Computed values

Q: What does HSE06 ΔSCF on r2SCAN+rVV10 geometries give for a surface O atom (bonded to Hf, and to Hf of the adsorbate; 0.3 Å above the adsorbate-free surface's top heavy atom) beside the adsorbed product of the step O-H* + O-Hf(NMe2)3* → (O)2Hf(NMe2)2* + HNMe2 (earlier: Hf(NMe2)4 binds at O-H and loses NMe2 as HNMe2) on hydroxylated monoclinic HfO2 (-111) facet with 2.3 terminal OH and 2.3 μ-OH groups per nm² (coverage 0.76 per nm²) (remark: its lab check passed, but had no case like this; the product may have lower forms)?
A: The oxygen 1s ionisation energy referred to the adsorbate-free surface's vacuum level after calibration against a single measured line is 533.93 eV and the XPS chemical shift of O 1s from the substrate component is -1.26 eV.